compound & space group & system & functional & remark & E$_{f}$ [eV atom⁻¹] \\
\hline
Co$_{6}$WNb & P$\bar{6}$m2 & FM & PBEsol & doubtful: it includes the strain energy of another functional's geometry & -0.2 \\
CaPbGe2O6 & P4/mmm & - & PBE & doubtful: it includes the strain energy of another functional's geometry & -1.7 \\